DFT results

1. tetragonal HfZr2CN2 [I4mm], (110) slab, 6.9 Å film: PBE average nearest-neighbor distance 2.233 angstrom, slab thickness between the outermost nuclei 4.801 angstrom, min. internuclear distance 2.153 angstrom
2. monoclinic NiCdSb4 [P21/c], (001) slab, 9.9 Å film: PBE average nearest-neighbor distance 2.642 angstrom, slab thickness between the outermost nuclei 7.651 angstrom, min. internuclear distance 2.541 angstrom